BaAg2HfF8 [P2/m]
functional: r2SCAN
electron effective mass in a direction tilted 7 degrees from the a axis: 0.65 m₀
electron effective mass perpendicular to that direction: 0.58 m₀